Crystal  Space group  System  Method  Average volume per atom [Å³ per atom]
Sr2HfZrO6  Fm-3m  at 3 GPa  DFT (r2SCAN)  14
HfMo5CN5  P3m1  -  PET-MAD-S 1.6 (machine-learned potential)  10